First-principles data

* Li2CdSnS3Se (Cm): PBEsol+D3 E_form -0.93 eV/atom
* orthorhombic SnGeSi2O8 (Immm): PET-OMAD-S (machine-learned potential) (remark: without LO-TO splitting) top zone-centre optical mode 873 1/cm
* ZnAl2O4 spinel (Fd-3m), -1.5% biaxial strain in the (001) plane, other dimensions held: rigid-ion Morse (force field) ΔE vs. the undeformed cell 6.645 meV per atom, average in-plane normal stress (+ tensile, − compressive) -7.889 GPa
* rhombohedral ordered Zr0.5Ti0.5As (R-3m): PET-OMat-S (machine-learned potential) elastic tensor component C44 80.82 GPa, Poisson's ratio (Hill) 0.318, longitudinal acoustic velocity (polycrystalline average) 5.330 km/s, transverse acoustic velocity v_T in polycrystalline form 2.755 km/s, Debye temperature from elastic constants 344.3 K
* tetragonal MnCoS2 (P-4m2): rVV10 elastic tensor component C13 23.95 GPa, elastic tensor component C33 38.69 GPa, elastic tensor component C44 9.72 GPa, Poisson's ratio (Hill) 0.279
* chalcostibite CuSbS2, (001) in-plane biaxial strain of -1.5%: r²SCAN ΔE vs. the undeformed cell 3.223 meV per atom, average in-plane normal stress (+ tensile, − compressive) -1.673 GPa
* monoclinic Sr2Nb2O7 (C2/m), in the Ca2Nb2O7 lattice: r²SCAN mean NN distance 1.924 Å, mean bond length between the Sr site and its 6 nearest neighbours 2.384 Å
* hexagonal Sr2PtCuAs2 (P-6m2): SCAN average volume per atom 22.8 Å³/atom
* cubic SrAg2In (F-43m): r²SCAN (remark: without LO-TO splitting) top zone-centre optical mode 154 1/cm
* Pb5SeTe4 (C2/m): TASK (remark: doubtful) m_e* 0.19 m0
* tetragonal Sc2GaSi2 (P4/mbm): LDA average volume per atom 16.5 Å³/atom
* tetragonal LiScAgAl (I-4m2): Hartree-Fock+SOC average volume per atom 18.6 Å³/atom
* tetragonal Pd5SiP (P4/mmm): PET-OMat-S (machine-learned potential) bulk modulus 169 GPa
* InGa4P4Sb (R3m), +4.5% shear strain between [11-20] and [1-100]: PBEsol ΔE vs. the undeformed cell 5.751 meV per atom, τ_shear 1.905 GPa
* monoclinic Hg2Ga2S3Se (Cm), in the In2Ga2S3Se lattice: rVV10 electronic DOS in a window of about ±0.2 eV centered on the Fermi energy 0.510 states/eV per atom
* rhombohedral CsBiS2 (R3m): r²SCAN minimum optical phonon frequency ω_min at the Γ point (imaginary modes negative) 36.58 1/cm
* trigonal Hf2SnSe6 (P-3m1): optB88-vdW minimum optical phonon frequency ω_min at the Γ point (imaginary modes negative) 16.84 1/cm
* orthorhombic ordered Cd0.6Zn0.4Te (Imm2): r²SCAN average volume per atom 32.4 Å³/atom
* cubic WRu (Pm-3m), in the TiRu lattice: r²SCAN electronic DOS in a window of about ±0.2 eV centered on the Fermi energy 1.091 states/eV per atom, mean magnitude of the group velocity on the Fermi surface 4.989 10⁵ m/s, spin polarization P close to the Fermi level 30.20 %
* monoclinic HfZr5Al3N3 (Cm): PBEsol electronic DOS in a window of about ±0.4 eV centered on the Fermi energy 0.394 states/eV per atom, polycrystalline shear modulus in the Voigt-Reuss-Hill approximation 102.8 GPa, VRH-averaged elastic modulus E 251.3 GPa, Poisson's ratio (Hill) 0.223, longitudinal acoustic velocity (polycrystalline average) 6.626 km/s, transverse acoustic velocity v_T in polycrystalline form 3.958 km/s
* tetragonal ordered AlP0.5As0.5 (P-4m2): HSE06 calculated smallest direct gap 2.160 eV
* MnFeGa2 (P4/mmm): HISS (remark: doubtful: it relaxed to a cell whose proportions differ from the given one's by over 8%) net spin moment 1.64 μ_B/atom
* SrCaN4 (C2), +1% uniaxial strain along [010]: r²SCAN calculated band gap 0.00 eV
* triclinic In4Al3GaO12 (P-1): SevenNet-0 (machine-learned potential) minimum optical phonon frequency ω_min at the Γ point (imaginary modes negative) 91.26 1/cm
* NbIrSn (F-43m): HSE12s calculated band gap 1.34 eV
* B2PSb (R3m), +1.5% biaxial strain in the (0001) plane: LDA calculated band gap 0.48 eV
* trigonal InAl5As3Sb3 (P3m1), (11-20) in-plane biaxial strain of -1%: HSE06 average volume per atom 26.6 Å³/atom
* hexagonal TiWCAs (P63mc): r2SCAN+SOC electronic DOS in a window of about ±0.2 eV centered on the Fermi energy 0.402 states/eV per atom
* rhombohedral ordered In0.4Al0.6Sb (R-3m): MACE-MPA-0 (machine-learned potential) E_form 0.01 eV/atom
* monoclinic InScY4Sb6 (Cm): r²SCAN average volume per atom 35.6 Å³/atom
* trigonal Hf3ZrGa2C2 (P3m1): PBEsol E_form -0.81 eV/atom
* rhombohedral PdPtF6 (R-3), under uniaxial strain of -1% in the [0001] direction: PBEsol electronic DOS in a window of about ±0.2 eV centered on the Fermi energy 1.168 states/eV per atom, ΔE vs. the undeformed cell 0.163 meV per atom, stress along the uniaxial loading direction (positive for tension) -0.339 GPa